Simulation summary

According to r²SCAN molecular dynamics, the recoil ejection of Al from the surface of fluorinated α-Al2O3(0001) with 5.1 singly coordinated and 5.1 bridging F per nm² (θ = 0° kick along the outward normal to Al, 24.94 eV, anchored by 5 Al-O and 1 Al-F bonds, 3.24 Å below the highest atom, 1.37 nm² cell, 0 K, single trajectory) has a m(Al) within the atomic spheres at t = 33.89 fs of 0.29 μ_B, a m(Al) within the atomic spheres at t = 39.78 fs of 0.09 μ_B, a m(Al) within the atomic spheres at t = 47.28 fs of 0.00 μ_B, a m(Al) within the atomic spheres at t = 55.07 fs of 0.00 μ_B, a m(Al) within the atomic spheres at t = 61.79 fs of 0.00 μ_B and a m(Al) within the atomic spheres at t = 70.11 fs of 0.00 μ_B.